DFT results

Calculations on interstitial O in amorphous In-Zn oxide (In:Zn = 1:1) with r2SCAN (remark: a learned potential made the glass; not checked against measurements, and a related check on crystals missed) yield a standard deviation over sites of the transition level above valence band (0/-2) of 0.14 eV.